HSE06 on r2SCAN geometries predicts that an H atom (neighbours Ga at 1.61 Å (which has 3 O); nearest O at 2.77 and 2.77 Å) at an O vacancy holding one H (charge 0; as H on metal; the missing O was bonded to 2 In and 1 Ga; nearest metals Ga at 1.9 Å, In at 2.3 Å, In at 2.4 Å, In at 2.9 Å and Ga at 3.2 Å) in low-density a-InGaZnO4 model with ρ = 5.24 g·cm⁻³ (remark: not checked against measurements; a learned potential made the glass; this form is never the stable one in HSE06) has a ¹H Fermi contact hyperfine coupling of 33.4 MHz, a weakest principal hyperfine coupling to the hydrogen-1 nucleus of 29.3 MHz, a middle eigenvalue of the ¹H hyperfine matrix (ordered by magnitude) of 30.5 MHz and an A_max(¹H) (hyperfine principal value of largest magnitude) of 40.5 MHz.

LAK on r2SCAN geometries predicts that an H atom (nearest O at 0.966 and 2.48 Å; its O has Ga at 1.94 Å (which has 6 O), In at 2.28 Å (6 O)) at an O vacancy with one H 3.0 Å away (charge 0; as a hydroxyl; the missing O was bonded to 1 In and 2 Ga; the metals nearest to the vacant site are Ga at 1.4 Å, In at 1.7 Å, Ga at 1.7 Å, Ga at 3.3 Å and Ga at 3.4 Å) in a-InGaZnO (In:Ga:Zn = 1:4:1) (remark: not checked against measurements; a learned potential made the glass; it may ionize in a larger cell) has a ¹H Fermi contact hyperfine coupling of -0.1 MHz, a weakest principal hyperfine coupling to the hydrogen-1 nucleus of -0.6 MHz, a middle eigenvalue of the ¹H hyperfine matrix (ordered by magnitude) of -1.6 MHz and an A_max(¹H) (hyperfine principal value of largest magnitude) of 1.8 MHz.

HSE06 on r2SCAN geometries gives an H atom (neighbours In at 1.91 Å (which has 3 O), Zn at 1.99 Å (4 O), Zn at 2.07 Å (4 O); nearest O at 2.47 and 2.48 Å) at an O vacancy with one H 3.6 Å away (charge 0; as H on metal; the missing O was bonded to 3 In; the metals nearest to the vacant site are In at 2.0 Å, In at 2.0 Å, In at 2.7 Å, In at 3.4 Å and In at 3.5 Å) in amorphous In-Zn mixed oxide with a molar In-to-Zn ratio of 2:1 (remark: not checked against measurements; a learned potential made the glass; it may ionize in a larger cell; this form is never the stable one in HSE06) a ¹H Fermi contact hyperfine coupling of 44.3 MHz, a weakest principal hyperfine coupling to the hydrogen-1 nucleus of 42.9 MHz, a middle eigenvalue of the ¹H hyperfine matrix (ordered by magnitude) of 43.3 MHz and an A_max(¹H) (hyperfine principal value of largest magnitude) of 46.6 MHz.

LAK on r2SCAN geometries gives an H atom (neighbours In at 1.73 Å (which has 5 O), In at 2.03 Å (5 O), Ga at 2.16 Å (5 O); nearest O at 2.41 and 2.46 Å) at an O vacancy with one H 4.2 Å away (charge 0; as H on metal; the missing O was bonded to 2 In and 1 Ga; the metals nearest to the vacant site are Ga at 1.9 Å, Zn at 1.9 Å, Zn at 2.3 Å, In at 3.1 Å and Ga at 3.8 Å) in a-InGaZnO (In:Ga:Zn = 1:3:2) (remark: not checked against measurements; a learned potential made the glass; this form is never the stable one in HSE06) a ¹H Fermi contact hyperfine coupling of 5.8 MHz, a weakest principal hyperfine coupling to the hydrogen-1 nucleus of 5.0 MHz, a middle eigenvalue of the ¹H hyperfine matrix (ordered by magnitude) of 5.1 MHz and an A_max(¹H) (hyperfine principal value of largest magnitude) of 7.3 MHz.

HSE06 on r2SCAN geometries predicts that an H atom (neighbours Zn at 1.79 Å (which has 4 O), In at 2.03 Å (4 O); nearest O at 2.67 and 2.70 Å) at an O vacancy with one H 2.6 Å away (charge 0; as H on metal; the missing O was bonded to 3 In; the metals nearest to the vacant site are In at 2.0 Å, In at 2.1 Å, In at 2.3 Å, Zn at 3.3 Å and Zn at 3.3 Å) in amorphous In-Zn mixed oxide with a molar In-to-Zn ratio of 5:1 (remark: not checked against measurements; a learned potential made the glass; it may ionize in a larger cell; this form is never the stable one in HSE06) has a ¹H Fermi contact hyperfine coupling of 29.7 MHz, a weakest principal hyperfine coupling to the hydrogen-1 nucleus of 28.3 MHz, a middle eigenvalue of the ¹H hyperfine matrix (ordered by magnitude) of 28.5 MHz and an A_max(¹H) (hyperfine principal value of largest magnitude) of 32.2 MHz.